## BiAlN2 (space group P4/mmm)
GGA-PBEsol results
volume: 13.3 Å3/atom